Calculated properties

* NpPd2Si2 (I4/mmm): PET-OMat-S (machine-learned potential) volume 17.1 Å³/atom
* Rb2SeI6 (Fm-3m): SCAN (remark: doubtful) hole mass (harmonic mean over directions) 0.805 m_e
* Cs2GeTe2 (Ibam): GGA-PBEsol volume 44.8 Å³/atom
* Mn23Si6 (Fm-3m), external pressure of 1.5 GPa: SevenNet-l3i5 (machine-learned potential) volume 11.8 Å³/atom
* Cu2PbSeS2 (Cc): PET-OMAD-S (machine-learned potential) shear modulus (Hill average) 13.10 GPa, Young's modulus (Hill average) 36.73 GPa, Poisson's ratio (Hill average) 0.401, longitudinal speed of sound in a polycrystal 3.606 km/s, transverse speed of sound in a polycrystal 1.464 km/s, elastic Debye temperature 177.2 K
* NbSnPtS6 (P3m1): rev-vdW-DF2 volume 20.3 Å³/atom
* Ru2Pt (P-3m1), external pressure of 20 GPa: r²SCAN density of states within about 0.2 eV of the Fermi level 0.894 states/eV per atom, spin polarisation near the Fermi level -11.66 %, largest spin moment on one atom 1.486 μB
* SrMg5P4 (P-3m1): r²SCAN electron effective mass 0.47 m_e
* In4Se5S3 (Cm), ordered Cm structure with 52% unlike-atom pairs: r²SCAN (remark: doubtful: it includes the strain energy of another functional's geometry) formation energy -0.53 eV/atom
* AuZn (P21/m): r²SCAN mean distance from the Zn site to its first shell of neighbours 2.747 Å
* C2H4S2 (Pna21): r²SCAN+D4 electron effective mass 2.42 m_e
* HfMo6P4 (P-6m2): r²SCAN volume 14.7 Å³/atom
* Cs4Au2PBi (Amm2): GGA-PBEsol (remark: without LO-TO splitting) highest zone-center phonon 309 cm-1
* Ga3AlAsSb3 (R3m): DFT-LDA density of states within about 0.2 eV of the Fermi level 0.036 states/eV per atom
* HfIrIn5 (P4/mmm): HISS bulk modulus 105 GPa
* Mg4Ge3Se5Te2 (R3m), -2% biaxial strain in the (0001) plane: r²SCAN hole mass (harmonic mean over directions) 0.841 m_e, energy relative to the unstrained cell 7.215 meV/atom, mean in-plane stress, positive in tension -2.547 GPa